Simulation summary

Compound	Case	Theory	Remark	Result
reaction AlI3* → AlI2* + I* on Al-terminated γ-TiAl(110) precovered with 17.5 Al per nm²	A = 1.37 nm²	harmonic transition-state theory on RPBE//rev-vdW-DF2	may be too fast, as any rise to the separated fragments isn't counted	base-10 logarithm of the forward reaction rate constant in s⁻¹ at 200 °C 10.1; base-10 logarithm of the forward reaction rate constant in s⁻¹ at 300 °C 10.5; base-10 logarithm of the forward reaction rate constant in s⁻¹ at 400 °C 10.8; log10 of the fraction of gas-phase collisions with the surface that lead to reaction at 300 °C -0.1
normal spinel MgAl2O4	interstitial Ag atom (Ag_i), Δμi = 0 for all elements, relative to the elemental phases	rev-vdW-DF2 with HSE06 band edges	a lower state may be missing; not checked against measurements	midgap formation energy 6.69 eV; favored charge state for the Fermi level at the gap center 1 e
the first transition state in the aqueous cleavage of the Si-N bond of Si(OH)3-NHSiH3 (a cluster model of silicon nitride) by water	1 further explicit water, in pure water, associative path; at this point: Si-O forms and 2 H transfers	B3LYP-D4/C-PCM	-	Si–N distance to the leaving group 1.947 angstrom; magnitude of the imaginary vibrational frequency 961 cm^-1; forming Si–O bond distance 1.999 angstrom; ∠(forming bond, bond to LG) 177 degrees
amorphous In-Ga-Zn oxide (In:Ga:Zn = 1:4:1)	O atom (bonded to 1 In, 1 Ga and 1 Zn; 3.05 Å from the defect) at an O vacancy with one H 2.6 Å away (charge -1; as H on metal; the missing O was bonded to 1 In and 2 Ga; the metals nearest to the vacant site are Ga at 1.4 Å, In at 1.9 Å, Ga at 2.1 Å, Zn at 3.1 Å and Ga at 3.4 Å)	HSE06 on r2SCAN geometries	such values missed their lab check; a learned potential made the glass; metals trap two of the electrons, and in HSE06 such forms are almost never as stable as charge +1	¹⁷O quadrupole coupling constant (C_Q) 5.19 MHz